DFT results

Compound & Space group & System & Functional & Remark & Result \\
\hline
tetragonal CdBeSe$_{2}$ & P$\bar{4}$m2 & neutral Cd-site vacancy, 32-atom simulation cell, with respect to the elemental phases & rev-vdW-DF2 & doubtful: it includes the strain energy of another functional's geometry & E$_{f}$ 2.42 eV \\
rhombohedral Ni$_{2}$Y$_{2}$Se & R$\bar{3}$m & (10$\bar{1}$1) surface, film thickness 13.4 Å & GGA-PBEsol & - & magnetization M 0.00 Bohr magnetons per atom \\
cubic CaF$_{2}$ & Fm$\bar{3}$m & Nb at the Ca position, 1 out of 8 & GGA-PBEsol & - & total spin moment m$_{s}$ of the cell 1 Bohr magnetons; largest on-site spin moment 0.656 Bohr magnetons \\
rhombohedral Ga$_{3}$Zn$_{3}$Hf & R$\bar{3}$m & Ni at the Zn position, Ni doping level: 16.7% & r2SCAN meta-GGA & - & DOS within ~0.4 eV of E$_{F}$ 0.429 states/eV per atom \\
orthorhombic SnHgAg$_{2}$Se$_{2}$Te$_{2}$ & Fmm2 & Cd at the Hg position, 1 out of 4 & GGA-PBEsol & - & substitution energy E$_{sub}$ -0.55 eV \\
tetragonal ordered Hf$_{0.2}$Ti$_{0.8}$C & I4/mmm & (110) surface, film thickness 4.4 Å & r2SCAN meta-GGA & - & average nearest-neighbor distance ⟨d$_{NN}$⟩ 2.089 Å; slab thickness between the outermost nuclei 2.257 Å; min. internuclear distance 2.051 Å \\
A15 IrCr$_{3}$ & - & Ti at the Ir position, 1 out of 8 & PET-OMat-S (machine-learned potential) & - & substitution energy E$_{sub}$ 0.81 eV \\
cubic Ni$_{4}$PtHf & F$\bar{4}$3m & Au at the Pt position, 1 out of 4 & BEEF-vdW & - & DOS within ~0.4 eV of E$_{F}$ 1.148 states/eV per atom \\
orthorhombic Ga$_{2}$Ca$_{2}$O$_{5}$ & Ima2 & Zr at the Ga position (4-fold site), 1 out of 8 & DFT-LDA & - & calculated maximum bandgap in the neighbourhood of the Fermi energy 2.119 eV; calculated energy of the lowest unoccupied state relative to the highest occupied state 0.000 eV \\
orthorhombic OsCsNO$_{3}$ & Pnma & (010) surface, film thickness 7.3 Å & r2SCAN+D3(BJ)-ATM & - & calculated direct band gap 3.480 eV \\
rhombohedral GeSi$_{5}$ & R3 & neutral Ge-site vacancy (site 1 of 2), supercell size: 48 atoms & DFT-LDA & - & total spin moment m$_{s}$ of the cell 0.000 Bohr magnetons; largest on-site spin moment 0.000 Bohr magnetons \\
orthorhombic CuPtFe & Imm2 & (100) surface, film thickness 4.0 Å & GGA-PBEsol & - & average nearest-neighbor distance ⟨d$_{NN}$⟩ 2.491 Å; slab thickness between the outermost nuclei 2.637 Å; min. internuclear distance 2.326 Å \\
CaLa4Te5 & I4/mmm & (001) surface, 16.0 Å film & GGA-PBEsol & - & DOS within ~0.2 eV of E$_{F}$ 0.506 states/eV per atom \\
tetragonal Au$_{3}$Hf$_{2}$ & I4/mmm & - & GAM & doubtful: it includes the strain energy of another functional's geometry & formation energy -0.20 eV/atom \\
orthorhombic MgB$_{4}$ & Pnma & Co at the B position (4-fold site), 1 out of 32 & HSE06 hybrid DFT & - & calculated maximum bandgap in the neighbourhood of the Fermi energy 0.647 eV; calculated energy of the lowest unoccupied state relative to the highest occupied state 0.647 eV \\
monoclinic TaSe$_{2}$ & Cm & - & r2SCAN+D3(BJ) & - & lattice parameter along the a axis 5.972 Å; length of lattice vector b 3.447 Å; c 6.733 Å \\
orthorhombic Co$_{3}$Fe$_{2}$Mn & Cmmm & - & HSE06 hybrid DFT & doubtful: it includes the strain energy of another functional's geometry & formation energy -0.16 eV/atom \\
monoclinic ordered Cd$_{0.25}$Zn$_{0.75}$S$_{0.75}$Te$_{0.25}$ & Cm & neutral Cd self-interstitial, 32-atom simulation cell, with respect to the elemental phases & GGA-PBEsol & - & E$_{f}$ 2.35 eV \\
rhombohedral Fe$_{2}$O$_{3}$ & R$\bar{3}$c & Ge at the O position, 1 out of 24 & GGA-PBEsol & - & DOS within ~0.4 eV of E$_{F}$ 0.773 states/eV per atom; DOS spin polarization near E$_{F}$ -41.85 %; total spin moment m$_{s}$ of the cell 35.39 Bohr magnetons; largest on-site spin moment 3.283 Bohr magnetons \\
orthorhombic Al$_{2}$MoTi & Imm2 & - & GGA-PBEsol & - & volume per atom 15.3 Å^3/atom \\
monoclinic AgCoY$_{4}$ & C2/c & - & MACE-MPA-0 (machine-learned potential) & - & volume per atom 25.9 Å^3/atom \\
cubic Al$_{7}$Ti & Fm$\bar{3}$m & neutral Al-site vacancy (next to 10 Al and 2 Ti), supercell size: 32 atoms & DFT-LDA & - & DOS within ~0.4 eV of E$_{F}$ 0.585 states/eV per atom \\
rhombohedral CoLa$_{2}$Sr$_{2}$Te$_{2}$O$_{12}$ & R$\bar{3}$ & - & GGA-PBEsol & - & c$_{44}$ 52.21 GPa; highest phonon frequency at q = 0 for the cell used in the calculation 693.0 1/cm; ν$_{VRH}$ 0.309; isotropic aggregate V$_{P}$ 5.160 km s⁻¹; polycrystalline transverse sound velocity 2.713 km s⁻¹; elastic Debye temperature θ$_{D}$ 385.1 K \\
rhombohedral Zn$_{2}$Co$_{3}$Nb$_{2}$ & R$\bar{3}$m & - & r2SCAN meta-GGA & - & formation energy -0.07 eV/atom \\